Relaxed structures from a DFT study of an extra O atom in amorphous Mo36Si18N46

They can include metastable forms, forms that only their symmetry keeps from distorting, and reference structures, such as a clean host or a free molecule. Many lattices were held, and may come from another functional. Learned potentials proposed many of the starting structures, and made any amorphous part.

A cell of the glass with one added O atom (40 Mo, 52 N, 1 O and 20 Si atoms), relaxed in r2SCAN:
113
Lattice="10.8437 0.2919 -0.1718 0.2945 10.3799 0.0451 -0.1707 0.05 11.4752" pbc="T T T"
Si 8.165 2.435 0.013
N 5.196 6.645 -0.033
Mo 10.179 0.639 0.082
Mo 1.996 4.541 0.518
N 1.487 0.733 0.567
Mo 7.829 10.164 0.725
Mo 3.251 1.817 0.775
N 7.995 5.572 0.882
Mo 4.768 8.358 1.027
Si 8.504 7.181 1.215
N 7.133 8.255 1.465
N 5.705 4.028 1.599
Mo 4.3 5.779 1.638
N 0.809 7.417 1.57
N 4.655 10.48 1.578
Mo 5.953 1.733 1.712
Mo 0.694 2.232 1.749
N 0.664 4.406 1.875
Si 2.338 8.214 2.014
N 10.412 0.856 2.087
Si 7.257 4.698 2.107
Mo 8.761 1.965 2.255
Mo 3.926 3.334 2.523
Mo 10.629 9.284 2.465
N 7.398 0.4 2.699
N 9.434 7.516 2.657
N 2.406 1.566 2.828
Si 6.341 7.519 2.833
Si 3.709 0.399 3.102
N 8.35 3.774 3.147
Mo 0.387 6.264 3.196
N 6.878 5.932 3.316
Mo 10.476 4.196 3.457
N 4.891 1.589 3.655
N 3.916 5.535 3.793
Mo 4.1 7.644 3.848
Mo 7.031 2.066 4.126
N 6.305 8.546 4.243
Si 7.599 9.765 4.158
Si 1.518 2.227 4.25
N 3.759 9.641 4.387
N 10.631 9.886 4.351
Mo 8.368 5.371 4.738
Mo 9.613 8.216 4.711
Mo 1.75 9.007 4.668
N 2.936 3.192 4.755
N 1.128 5.165 4.769
Si 2.832 4.913 4.992
Si 4.421 2.391 5.147
N 5.78 3.443 5.121
Mo 5.673 5.489 5.12
N 1.326 0.806 5.232
N 8.789 1.902 5.372
Si 9.872 3.272 5.622
N 2.63 7.45 5.672
Mo 5.386 9.706 5.832
Mo 10.46 0.404 6.032
Mo 7.339 7.636 5.984
N 9.309 6.422 6.114
Mo 0.636 6.688 6.068
Mo 7.674 0.357 6.298
N 4.173 1.239 6.363
Mo 7.434 3.305 6.393
N 3.779 5.207 6.444
Mo 4.506 7.268 6.77
N 6.155 6.207 6.929
Mo 2.262 0.328 6.982
N -0.012 2.544 7.111
Si 9.553 8.505 7.34
N 3.993 9.225 7.341
Mo 2.035 8.266 7.453
Mo 8.01 5.649 7.613
N 6.519 9.971 7.634
Mo 5.627 1.49 7.776
N 9.547 10.164 7.859
N 7.725 2.127 7.991
O 2.823 3.197 8.019
Si 3.16 4.882 8.015
N 1.377 5.08 7.977
N 8.119 7.796 8.021
N 0.167 7.457 8.117
Si 1.098 3.315 8.173
N 1.653 0.983 8.651
Mo 9.452 3.375 8.671
Si 6.927 8.734 8.799
N 9.589 5.49 8.992
Si 0.291 5.948 9.01
N 5.463 7.798 8.964
Si 4.152 8.908 9.05
Mo 0.488 10.007 9.2
N 5.136 2.738 9.363
Mo 6.963 3.479 9.398
N 4.018 5.392 9.435
Mo 8.162 0.81 9.502
N 10.053 1.618 9.47
Mo 3.443 1.655 9.495
N 2.641 8.271 9.509
N 7.039 5.607 9.597
Si 5.461 6.279 9.827
N 7.308 9.603 10.207
N 4.326 10.139 10.196
Mo 0.934 1.976 10.36
Mo 5.749 0.931 10.516
N 8.707 3.832 10.592
N 0.959 6.166 10.59
Si 8.523 5.591 10.662
N 2.615 3.226 10.75
N 0.377 9.004 10.91
Mo 2.98 6.78 11.043
Mo 4.633 3.68 11.207
N 9.233 7.184 11.199
Si 10.867 7.671 11.252
Mo 2.494 9.592 11.288

A cell of the glass with one added O atom (40 Mo, 52 N, 1 O and 20 Si atoms), relaxed in r2SCAN:
113
Lattice="10.8437 0.2919 -0.1718 0.2945 10.3799 0.0451 -0.1707 0.05 11.4752" pbc="T T T"
Mo 10.183 0.585 0.047
Si 8.211 2.438 -0.004
N 5.247 6.713 0.054
Mo 2.119 4.381 0.382
N 1.605 0.723 0.525
Mo 3.521 1.71 0.538
Mo 7.807 10.169 0.697
Mo 4.621 8.46 0.97
N 8.229 5.489 1.107
N 0.43 4.104 1.301
Si 8.552 7.206 1.28
N 7.174 8.258 1.439
N 5.653 4.076 1.521
Mo 6.009 1.607 1.632
Mo 0.78 2.12 1.672
Mo 4.304 5.777 1.7
N 0.858 7.287 1.66
N 4.701 10.485 1.728
N 10.437 0.825 2.047
Si 2.376 8.15 2.096
Mo 8.758 1.894 2.237
Si 7.099 4.76 2.173
Mo 3.844 3.218 2.313
Mo 9.934 4.571 2.462
Mo 10.816 9.322 2.517
N 9.481 7.741 2.667
N 7.415 0.376 2.751
Si 6.265 7.642 2.783
N 2.337 1.55 2.953
Si 3.703 0.481 3.184
N 8.038 3.717 3.183
N 6.789 6.048 3.314
Mo 0.217 6.146 3.294
N 4.825 1.683 3.759
N 3.948 5.634 3.872
N 0.111 2.907 3.993
Mo 4.059 7.72 3.972
Mo 6.963 2.096 4.082
N 6.259 8.62 4.226
Si 7.555 9.799 4.23
Si 1.6 2.196 4.378
N 10.627 9.94 4.391
N 3.746 9.723 4.466
Mo 8.42 5.471 4.707
N 2.882 3.281 4.84
Mo 9.644 8.154 4.776
O 1.313 5.374 4.91
Mo 1.779 9.145 4.853
N 5.777 3.519 5.149
Si 2.918 4.982 5.069
Si 4.385 2.514 5.239
Si 9.887 3.397 5.229
Mo 5.732 5.559 5.172
N 8.773 1.974 5.254
N 1.364 0.836 5.402
N 2.66 7.584 5.799
Mo 10.381 0.553 6.039
Mo 7.333 7.77 6.011
Mo 5.343 9.68 5.957
N 9.463 6.333 6.151
Mo 0.684 6.812 6.216
Mo 7.637 0.48 6.33
Mo 7.434 3.282 6.344
N 3.816 5.275 6.53
N 4.073 1.58 6.655
N 10.678 2.975 6.741
Mo 4.571 7.358 6.856
N 6.218 6.31 6.951
Mo 2.297 0.396 7.148
Si 9.585 8.5 7.35
Mo 8.046 5.697 7.595
Mo 2.098 8.308 7.619
N 4.01 9.338 7.563
N 6.517 9.99 7.687
N 9.498 10.19 7.761
Mo 5.726 1.526 7.867
N 7.782 2.173 7.954
Si 1.068 3.287 7.962
N 1.458 5.05 8.004
N 8.164 7.816 8.038
Si 3.263 4.744 8.101
N 0.208 7.506 8.231
Mo 9.448 3.439 8.627
Mo 3.233 2.268 8.692
Si 6.98 8.751 8.823
N 9.633 5.523 8.995
Si 0.357 5.931 9.045
N 5.544 7.787 8.991
N 1.902 0.468 9.158
Mo 0.305 9.97 9.199
N 5.11 2.865 9.258
Si 4.26 8.891 9.264
N 10.061 1.692 9.433
Mo 7.01 3.496 9.418
Mo 8.174 0.848 9.498
N 4.109 5.418 9.524
N 2.79 8.057 9.552
N 7.106 5.631 9.669
Si 5.55 6.314 9.922
N 7.358 9.632 10.209
Mo 0.973 1.938 10.262
N 2.666 3.218 10.522
Mo 5.704 0.963 10.574
N 8.774 3.839 10.597
Si 8.625 5.592 10.645
N 0.986 6.128 10.631
N 4.468 9.829 10.671
N 0.287 8.912 10.909
Mo 2.304 9.675 10.962
Mo 4.679 3.692 11.108
Mo 3.039 6.626 11.055
N 9.253 7.161 11.254
Si 0.056 7.305 11.503

A cell of the glass after its guest was taken out (40 Mo, 52 N and 20 Si atoms), relaxed in r2SCAN:
112
Lattice="10.8437 0.2919 -0.1718 0.2945 10.3799 0.0451 -0.1707 0.05 11.4752" pbc="T T T"
Mo 10.185 0.607 0.047
Si 8.206 2.447 0
Si 0.242 7.252 0.039
N 5.239 6.727 0.059
Mo 2.106 4.394 0.408
N 1.589 0.747 0.52
Mo 3.49 1.744 0.58
Mo 7.802 10.182 0.696
Mo 4.617 8.48 0.96
N 8.232 5.487 1.106
Si 8.555 7.201 1.265
N 0.449 4.142 1.396
N 7.176 8.261 1.421
N 5.646 4.083 1.531
Mo 5.989 1.642 1.631
N 4.391 0.136 1.693
Mo 0.768 2.138 1.696
Mo 4.29 5.793 1.715
N 0.896 7.311 1.663
N 10.421 0.836 2.05
Si 2.388 8.183 2.085
Mo 8.741 1.913 2.244
Si 7.104 4.765 2.175
Mo 3.83 3.265 2.362
Mo 10.795 9.328 2.517
Mo 9.948 4.577 2.559
N 9.482 7.75 2.632
N 7.39 0.392 2.734
Si 6.286 7.64 2.766
N 2.328 1.569 2.968
Si 3.694 0.501 3.205
N 8.022 3.717 3.2
N 6.795 6.052 3.317
Mo 0.203 6.241 3.371
N 4.789 1.718 3.801
N 3.91 5.673 3.904
Mo 4.097 7.724 3.948
N 0.1 2.894 4.024
Mo 6.936 2.097 4.097
N 6.246 8.628 4.206
Si 7.563 9.789 4.199
Si 1.596 2.207 4.403
N 10.654 9.887 4.382
N 3.749 9.721 4.474
Mo 8.423 5.471 4.733
N 2.822 3.371 4.839
Mo 9.599 8.126 4.774
Mo 1.799 9.076 4.812
Si 2.752 5.14 5.146
Si 9.874 3.37 5.249
N 5.773 3.522 5.167
Mo 5.727 5.556 5.18
N 8.771 1.952 5.256
Si 4.325 2.595 5.263
N 1.341 0.812 5.391
N 2.728 7.499 5.758
Mo 5.366 9.693 5.936
Mo 10.371 0.454 6.027
Mo 7.306 7.817 6.01
N 9.575 6.244 6.137
Mo 0.845 6.516 6.119
Mo 7.633 0.466 6.32
Mo 7.431 3.27 6.357
N 3.907 5.254 6.547
N 4.037 1.646 6.681
N 10.679 3.015 6.755
N 6.258 6.309 6.944
Mo 4.589 7.332 6.867
Mo 2.296 0.366 7.11
Si 9.613 8.474 7.313
Mo 2.084 8.23 7.541
N 4.01 9.306 7.515
Mo 8.082 5.69 7.573
N 6.519 9.978 7.685
N 9.483 10.163 7.765
Mo 5.718 1.513 7.865
Si 1.088 3.304 7.944
N 7.779 2.161 7.963
N 1.475 5.072 7.973
N 8.171 7.8 8.012
Si 3.303 4.749 8.1
N 0.209 7.511 8.228
Mo 9.463 3.427 8.63
Mo 3.22 2.271 8.691
Si 6.994 8.737 8.82
N 9.648 5.511 8.991
Si 0.361 5.954 9.029
N 5.546 7.783 8.988
N 1.883 0.45 9.096
N 5.099 2.874 9.249
Si 4.246 8.881 9.232
Mo 0.292 9.938 9.196
N 10.07 1.671 9.439
Mo 7.009 3.494 9.415
Mo 8.174 0.841 9.504
N 4.113 5.421 9.543
N 2.773 8.058 9.518
N 7.112 5.628 9.673
Si 5.558 6.317 9.933
Mo 1.004 1.924 10.245
N 7.36 9.623 10.207
N 2.652 3.235 10.535
Mo 5.697 0.953 10.584
N 8.779 3.834 10.594
Si 8.635 5.586 10.645
N 0.992 6.123 10.627
N 4.457 9.831 10.637
N 0.296 8.918 10.927
Mo 2.299 9.704 10.926
Mo 3.036 6.637 11.048
Mo 4.67 3.682 11.113
N 9.269 7.153 11.249

A cell of the glass after its guest was taken out (40 Mo, 52 N and 20 Si atoms), relaxed in r2SCAN:
112
Lattice="10.8437 0.2919 -0.1718 0.2945 10.3799 0.0451 -0.1707 0.05 11.4752" pbc="T T T"
Si 8.171 2.461 0.041
N 5.218 6.709 -0.008
Mo 10.142 0.611 0.102
Mo 2.015 4.475 0.479
N 1.517 0.737 0.552
Mo 3.344 1.789 0.745
Mo 7.793 10.198 0.699
N 8.002 5.593 0.89
Mo 4.652 8.467 0.914
Si 8.54 7.193 1.215
N 0.913 7.432 1.488
N 7.201 8.287 1.465
N 4.415 0.139 1.63
N 5.68 4.073 1.588
Mo 5.934 1.732 1.72
Mo 0.705 2.226 1.722
Mo 4.294 5.824 1.684
N 0.626 4.374 1.825
Si 2.427 8.18 2.019
N 10.417 0.856 2.081
Si 7.233 4.736 2.104
Mo 8.762 1.966 2.274
Mo 10.74 9.28 2.447
Mo 3.908 3.323 2.5
N 9.528 7.54 2.62
N 7.382 0.408 2.696
Si 6.278 7.569 2.747
N 2.381 1.549 2.841
N 8.329 3.793 3.132
Mo 0.453 6.228 3.117
Si 3.71 0.433 3.163
N 6.838 5.981 3.299
Mo 10.491 4.199 3.449
N 4.846 1.619 3.776
N 3.949 5.54 3.838
Mo 4.051 7.653 3.914
Mo 6.992 2.087 4.127
Si 7.522 9.745 4.13
N 6.228 8.539 4.201
Si 1.499 2.217 4.268
N 10.627 9.897 4.33
N 3.752 9.674 4.442
Mo 8.366 5.381 4.702
Mo 9.654 8.196 4.682
Mo 1.758 9.046 4.725
N 2.897 3.217 4.759
N 1.137 5.21 4.751
Si 2.837 4.931 5.023
Mo 5.695 5.481 5.127
Si 4.375 2.462 5.247
N 5.778 3.455 5.172
N 1.312 0.796 5.286
N 8.732 1.877 5.342
Si 9.826 3.234 5.588
N 2.648 7.471 5.709
Mo 7.339 7.647 5.947
Mo 5.355 9.623 5.903
Mo 10.402 0.395 6.042
N 9.339 6.4 6.082
Mo 0.639 6.71 6.062
Mo 7.616 0.329 6.227
Mo 7.43 3.274 6.413
N 3.787 5.203 6.481
N 4.066 1.571 6.679
Mo 4.544 7.291 6.804
N 10.71 2.715 6.949
N 6.184 6.223 6.911
Mo 2.3 0.359 7.027
Si 9.568 8.513 7.317
Mo 2.05 8.255 7.5
N 3.979 9.277 7.465
Mo 8.034 5.657 7.582
N 6.498 9.986 7.649
N 9.446 10.179 7.819
Mo 5.706 1.52 7.914
N 1.423 4.994 7.945
Si 1.079 3.242 8.042
N 8.133 7.797 7.984
N 7.731 2.185 8.058
Si 3.233 4.704 8.066
N 0.176 7.425 8.103
Mo 3.24 2.225 8.703
Mo 9.448 3.4 8.684
Si 6.951 8.735 8.78
N 5.513 7.753 8.918
N 1.934 0.507 9.031
N 9.605 5.48 8.968
Si 0.324 5.895 8.974
Mo 0.332 10.067 9.149
Si 4.214 8.84 9.171
N 5.083 2.818 9.354
Mo 8.123 0.827 9.531
Mo 6.961 3.495 9.456
N 4.052 5.421 9.48
N 2.714 8.078 9.48
N 10.022 1.671 9.56
N 7.077 5.617 9.603
Si 5.515 6.287 9.868
N 7.303 9.6 10.197
Mo 1.02 1.901 10.292
Mo 5.621 0.893 10.603
N 8.743 3.845 10.621
N 0.969 6.118 10.556
N 4.445 9.767 10.576
N 2.637 3.187 10.661
Si 8.543 5.598 10.676
N 0.298 8.973 10.801
Mo 2.311 9.781 10.853
Mo 3.016 6.645 10.998
Mo 4.618 3.663 11.192
N 9.262 7.168 11.199
Si 0.049 7.355 11.378

A cell of the glass after its guest was taken out (40 Mo, 52 N and 20 Si atoms), relaxed in r2SCAN:
112
Lattice="10.8437 0.2919 -0.1718 0.2945 10.3799 0.0451 -0.1707 0.05 11.4752" pbc="T T T"
Si 8.242 2.443 0.02
N 5.237 6.692 0.022
Mo 10.187 0.61 0.093
N 1.534 0.774 0.536
Mo 2.085 4.414 0.47
Mo 3.427 1.729 0.68
Mo 7.809 10.146 0.683
Mo 4.62 8.439 0.937
N 8.228 5.425 1.195
Si 8.57 7.144 1.296
N 7.208 8.21 1.422
N 5.6 4.065 1.522
Mo 5.978 1.601 1.606
N 0.889 7.322 1.616
N 0.564 4.357 1.69
Mo 4.281 5.806 1.693
N 4.751 10.449 1.709
Mo 0.792 2.194 1.808
N 10.434 0.837 2.088
Si 2.399 8.136 2.076
Si 7.017 4.735 2.195
Mo 8.739 1.872 2.281
Mo 3.867 3.246 2.434
Mo 9.722 4.463 2.477
Mo 10.808 9.29 2.502
N 7.364 0.342 2.724
Si 6.254 7.613 2.739
N 9.514 7.649 2.676
N 2.437 1.444 2.842
Si 3.766 0.384 3.186
N 7.891 3.659 3.22
Mo 0.271 6.037 3.192
N 6.744 6.025 3.334
N 4.831 1.597 3.821
N 3.969 5.593 3.86
Mo 4.041 7.682 3.954
Mo 6.917 2.031 4.1
Si 1.571 2.171 4.209
N 6.253 8.559 4.195
Si 7.545 9.741 4.197
N 10.637 9.956 4.363
N 3.764 9.685 4.502
Mo 8.409 5.436 4.645
N 2.889 3.25 4.69
N 1.212 5.357 4.832
Mo 9.698 8.228 4.76
Mo 1.777 9.126 4.813
Si 2.853 4.96 5.016
N 8.774 1.937 5.219
Si 4.347 2.484 5.249
N 5.758 3.464 5.162
Mo 5.697 5.496 5.168
N 1.338 0.846 5.311
Si 9.804 3.38 5.343
N 2.66 7.551 5.759
Mo 7.341 7.628 5.947
Mo 5.376 9.594 5.938
Mo 10.403 0.495 6.039
N 9.352 6.396 6.111
Mo 0.664 6.764 6.104
Mo 7.639 0.417 6.294
Mo 7.431 3.257 6.355
N 3.79 5.206 6.485
N 4.02 1.647 6.707
N 10.711 2.915 6.743
Mo 4.565 7.318 6.838
N 6.19 6.24 6.956
Mo 2.291 0.381 7.065
Si 9.58 8.508 7.326
N 3.997 9.322 7.524
Mo 8.028 5.661 7.588
Mo 2.078 8.294 7.567
N 6.504 9.982 7.66
N 9.454 10.182 7.798
Mo 5.705 1.518 7.869
N 7.762 2.168 7.977
Si 1.069 3.279 7.97
N 1.456 5.029 7.993
N 8.141 7.801 7.982
Si 3.252 4.714 8.071
N 0.197 7.487 8.186
Mo 9.449 3.41 8.637
Mo 3.223 2.241 8.705
Si 6.964 8.735 8.787
N 9.643 5.515 8.955
Si 0.366 5.936 9.008
N 5.529 7.761 8.957
N 1.899 0.476 9.066
Si 4.234 8.856 9.224
Mo 0.301 9.971 9.181
N 5.11 2.799 9.319
N 10.058 1.672 9.439
Mo 8.164 0.831 9.513
Mo 7.002 3.471 9.451
N 4.1 5.399 9.49
N 2.754 8.049 9.525
N 7.114 5.621 9.654
Si 5.546 6.289 9.896
N 7.342 9.602 10.188
Mo 0.994 1.894 10.258
Si 8.675 5.589 10.536
Mo 5.665 0.916 10.577
N 2.633 3.186 10.599
N 8.803 3.843 10.602
N 0.972 6.11 10.609
N 4.448 9.791 10.626
N 0.294 8.924 10.896
Mo 2.283 9.743 10.899
Mo 3.035 6.589 11.008
Mo 4.62 3.645 11.133
N 9.267 7.097 11.267
Si 0.065 7.307 11.479

A cell of the glass with one added O atom (40 Mo, 52 N, 1 O and 20 Si atoms), relaxed in r2SCAN:
113
Lattice="10.7967 0.0838 -0.0109 0.0836 11.0719 -0.052 -0.0108 -0.0538 10.8262" pbc="T T T"
Si 8.571 5.455 -0.028
N 4.933 9.095 0.236
N 6.296 2.903 0.253
N 1.113 7.469 0.272
Si 4.731 1.999 0.39
N 8.831 3.758 0.397
Mo 6.98 8.35 0.423
Si 9.481 10.803 0.465
Mo 3.255 7.797 0.646
N 8.557 1.234 0.722
Mo 3.723 10.759 0.706
Mo 1.757 2.875 0.836
N 3.756 3.326 1.121
N 1.124 4.797 1.114
N 7.936 6.554 1.175
N 8.495 9.607 1.196
Mo 5.627 6.292 1.26
Si 9.294 2.574 1.528
N 10.76 10.793 1.552
N 3.452 6.06 1.721
N 2.451 1.148 1.829
Mo 0.65 8.743 1.753
Mo 6.958 10.835 1.91
Si 6.537 3.123 2.005
N 0.033 2.241 2.238
Mo 5.269 8.903 2.268
Si 0.939 0.646 2.456
N 5.85 4.586 2.513
N 6.018 1.545 2.558
N 10.41 7.087 2.624
N 8.146 2.954 2.731
Mo 1.469 6.174 2.684
Si 8.674 6.855 2.795
Si 2.792 9.232 2.757
Mo 4.185 0.578 3.044
Mo 3.818 4.322 3.039
Mo 0.915 3.911 3.211
Mo 9.475 10.127 3.166
Mo 3.987 6.885 3.59
N 8.413 8.324 3.726
N 8.098 5.648 3.844
N 6.167 10.038 3.871
Mo 7.498 1.162 4.032
N 4.147 2.464 3.977
Si 8.403 4.045 4.046
N 5.809 7.399 4.179
N 2.414 5.462 4.413
Mo 10.665 8.174 4.389
Mo 10.272 1.56 4.458
Mo 1.409 10.463 4.515
Mo 6.076 5.342 4.615
Si 6.965 8.626 4.613
N 9.96 3.763 4.737
Mo 4.208 9.768 4.798
Mo 2.393 3.186 4.883
N 7.108 3.275 4.992
Si 5.356 3.011 5.1
Mo 2.25 7.735 5.115
N 1.68 1.358 5.244
Mo 9.229 10.655 5.679
N 10.572 6.407 5.892
N 7.458 0.749 6.003
Si 10.48 4.746 6.131
N 10.022 8.883 6.23
N 2.608 9.453 6.187
Mo 8.701 2.329 6.259
Si 2.676 5.125 6.291
N 6.758 8.434 6.296
Mo 3.508 0.936 6.408
Mo 5.108 6.981 6.395
N 4.971 10.498 6.52
N 6.557 5.503 6.649
N 5.036 2.295 6.671
N 1.251 4.125 6.661
Mo 0.451 1.05 6.846
N 2.808 6.754 6.832
Mo 0.866 9.685 7.061
Mo 4.796 4.346 7.176
Si 10.127 7.432 7.161
N 9.171 4.362 7.256
Mo 5.974 0.668 7.538
Si 7.936 5.549 7.733
O 8.4 10.016 7.689
N 2.201 1.575 7.81
N 8.594 7.149 7.842
Si 7.58 8.543 7.752
N 9.565 1.629 8.039
Mo 3.717 9.826 8.038
N 4.854 6.052 8.344
N 0.612 7.803 8.254
Si 2.12 6.961 8.385
Si 8.831 0.193 8.685
Mo 2.002 3.409 8.71
N 4.017 3.45 9.024
Mo 3.629 1.18 9.222
Mo 9.578 3.571 9.205
N 3.042 8.153 9.229
N 6.741 8.757 9.238
N 7.307 0.796 9.265
Mo 0.849 0.921 9.29
N 1.954 5.512 9.334
N 7.621 5.021 9.368
Mo 5.019 7.586 9.423
Mo 5.604 4.511 9.726
N 10.071 10.605 9.723
Mo 1.24 9.232 9.779
Mo 5.806 10.561 9.844
N 2.507 10.762 9.789
N 10.023 5.574 9.962
N 0.445 2.837 10.064
Si 7.756 2.178 10.305
Si 0.739 5.787 10.581
Mo 3.542 4.943 10.725

A cell of the glass after its guest was taken out (40 Mo, 52 N and 20 Si atoms), relaxed in r2SCAN:
112
Lattice="10.7967 0.0838 -0.0109 0.0836 11.0719 -0.052 -0.0108 -0.0538 10.8262" pbc="T T T"
Si 8.592 5.471 -0.022
N 4.928 9.097 0.128
N 6.335 2.846 0.23
N 1.106 7.476 0.309
Si 4.721 2.008 0.364
N 8.907 3.819 0.436
Mo 6.984 8.353 0.383
Si 9.499 10.798 0.38
Mo 3.269 7.809 0.636
N 8.567 1.227 0.671
Mo 3.748 10.775 0.707
Mo 1.77 2.862 0.866
N 3.776 3.331 1.14
N 8.512 9.62 1.145
N 1.139 4.815 1.156
N 7.945 6.574 1.167
Mo 5.639 6.295 1.302
Si 9.296 2.578 1.499
N 10.747 10.788 1.529
N 3.458 6.109 1.747
Mo 0.615 8.731 1.795
N 2.461 1.139 1.881
Mo 6.988 10.886 1.864
Si 6.559 3.108 1.99
Mo 5.263 9.02 2.148
N 0.03 2.227 2.229
Si 0.92 0.629 2.465
N 5.866 4.564 2.528
N 6.045 1.556 2.584
N 8.162 2.946 2.723
Mo 1.484 6.187 2.701
N 10.416 7.112 2.702
Si 2.762 9.23 2.719
Si 8.665 6.877 2.792
Mo 3.846 4.383 3.046
Mo 4.23 0.589 3.054
Mo 9.424 10.164 3.112
Mo 0.908 3.912 3.2
Mo 4.143 7.03 3.587
N 8.371 8.359 3.677
N 6.134 10.088 3.788
N 8.071 5.69 3.852
N 4.183 2.507 3.961
Si 8.389 4.079 4.021
Mo 7.525 1.165 4.065
Mo 10.224 1.607 4.442
N 2.367 5.387 4.416
Mo 10.492 8.336 4.499
Mo 6.04 5.386 4.625
Mo 1.408 10.419 4.556
N 9.97 3.831 4.691
Si 7.019 8.824 4.661
Mo 4.191 9.647 4.715
N 5.778 7.569 4.801
Mo 2.414 3.17 4.856
N 7.12 3.301 4.976
Si 5.385 3.001 5.127
Mo 2.151 7.595 5.106
N 1.692 1.336 5.171
N 10.645 6.467 5.94
Mo 9.106 10.646 5.906
N 7.434 0.894 6.07
Si 10.488 4.781 6.123
N 2.606 9.293 6.158
Mo 8.769 2.356 6.266
Si 2.652 5.04 6.346
N 7.403 9.28 6.251
Mo 3.456 0.852 6.352
N 9.95 8.912 6.41
N 4.893 10.402 6.44
N 5.017 2.219 6.647
Mo 4.944 6.856 6.577
N 1.215 4.07 6.673
N 6.473 5.411 6.694
Mo 0.477 1.067 6.784
N 2.732 6.679 6.866
Mo 0.869 9.653 7.046
Mo 4.757 4.245 7.245
N 9.189 4.354 7.243
Si 10.04 7.424 7.244
Mo 5.918 0.515 7.474
Si 7.078 8.176 7.505
Si 7.893 5.452 7.713
N 8.436 7.065 7.689
N 2.226 1.597 7.798
Mo 3.681 9.734 7.998
N 9.7 1.784 8.094
N 0.567 7.794 8.309
Si 8.97 0.181 8.405
Si 2.066 6.932 8.416
N 4.778 5.933 8.479
Mo 2.03 3.402 8.747
N 7.394 0.71 9.106
N 4.046 3.377 9.091
Mo 3.663 1.134 9.174
Mo 9.599 3.575 9.239
N 3.033 8.113 9.228
N 6.82 8.803 9.16
Mo 0.858 0.928 9.264
N 7.647 4.97 9.376
N 1.949 5.497 9.384
Mo 5.05 7.588 9.394
N 10.094 10.592 9.637
Mo 5.655 4.449 9.759
Mo 1.253 9.236 9.783
Mo 5.884 10.53 9.757
N 2.54 10.743 9.761
N 10.027 5.635 9.943
N 0.475 2.84 10.104
Si 7.759 2.075 10.198
Si 0.733 5.792 10.616
Mo 3.581 4.945 10.748

A cell of the glass with one added O atom (40 Mo, 52 N, 1 O and 20 Si atoms), relaxed in r2SCAN:
113
Lattice="10.7967 0.0838 -0.0109 0.0836 11.0719 -0.052 -0.0108 -0.0538 10.8262" pbc="T T T"
Si 4.723 2.305 0.022
Si 8.697 5.405 0.095
N 4.674 9.27 0.053
N 6.429 2.904 0.157
Mo 7.308 8.212 0.301
N 9.182 3.797 0.411
Si 9.569 10.775 0.365
Mo 3.272 7.837 0.601
Mo 3.822 10.975 0.632
N 8.609 1.198 0.68
N 1.2 7.484 0.656
Mo 1.857 2.904 0.885
N 3.856 3.42 1.076
N 8.593 9.584 1.129
N 1.097 4.804 1.197
Mo 5.72 6.216 1.256
N 8.04 6.422 1.342
N 0.111 10.596 1.411
Si 9.361 2.55 1.517
N 3.605 6.064 1.68
Mo 7.031 10.884 1.763
N 2.533 1.192 1.86
Mo 5.43 8.876 1.899
Si 6.568 3.112 1.957
N 0.085 2.182 2.248
Mo 0.571 8.675 2.326
Si 0.998 0.594 2.396
N 6.13 1.54 2.526
N 5.892 4.559 2.555
Mo 1.627 6.282 2.596
Si 2.933 9.292 2.636
N 8.189 3.021 2.671
Si 8.672 6.822 2.948
N 10.407 7.005 2.949
Mo 4.39 0.511 3.019
Mo 3.872 4.327 3.044
Mo 9.422 10.146 3.08
Mo 0.938 3.976 3.178
Mo 4.147 6.929 3.598
N 8.3 8.366 3.7
N 6.094 10.059 3.685
Mo 7.577 1.188 4.032
N 4.233 2.421 3.972
Si 8.399 4.074 4.042
N 8.034 5.693 4.055
Mo 10.216 1.601 4.401
N 2.424 5.409 4.394
Mo 1.421 10.378 4.453
N 10.038 3.88 4.621
Mo 6.02 5.34 4.748
Mo 10.328 8.317 4.678
Si 6.945 8.849 4.68
Mo 4.225 9.422 4.651
Mo 2.463 3.178 4.838
N 5.671 7.605 4.915
N 1.752 1.307 5.04
N 7.124 3.283 4.982
Mo 1.869 7.516 5.111
Si 5.382 2.974 5.166
Mo 9.074 10.638 5.904
N 7.434 0.892 6.018
N 10.701 6.508 5.989
N 2.588 9.183 6.026
Si 10.56 4.79 6.079
Mo 3.408 0.797 6.23
Mo 8.792 2.329 6.223
N 7.335 9.303 6.291
N 4.831 10.359 6.324
Si 2.727 5.023 6.393
N 1.274 4.083 6.63
N 9.88 8.971 6.59
Mo 0.559 1.021 6.657
N 5.026 2.163 6.679
Mo 4.929 6.826 6.705
N 6.44 5.39 6.905
N 2.737 6.666 6.899
Mo 0.891 9.651 6.991
N 9.283 4.335 7.194
Si 10.054 7.447 7.316
Mo 5.906 0.386 7.387
Mo 4.788 4.153 7.368
Si 7.088 8.179 7.569
N 2.216 1.715 7.726
Si 8.001 5.401 7.71
N 8.449 7.035 7.722
Mo 3.652 9.632 7.858
N 9.779 1.74 8.036
Si 8.945 0.181 8.357
N 0.552 7.767 8.385
Si 2.054 6.921 8.457
Mo 2.127 3.428 8.787
N 4.521 5.791 8.806
Mo 3.702 1.074 8.947
N 7.407 0.733 9.062
Mo 0.793 0.931 9.188
Mo 9.691 3.415 9.187
N 6.925 8.885 9.197
N 4.254 3.275 9.282
N 2.968 8.141 9.263
N 8.024 4.776 9.364
Mo 5.083 7.744 9.439
N 1.821 5.517 9.451
Mo 5.984 4.602 9.6
Mo 1.219 9.446 9.564
N 10.061 10.59 9.577
Mo 5.909 10.566 9.748
N 2.562 10.866 9.681
N 0.626 2.891 10.086
Si 7.812 2.015 10.172
N 6.455 6.527 10.223
O 10.03 6.053 10.29
Mo 3.617 5.035 10.638
Si 0.778 5.91 10.786
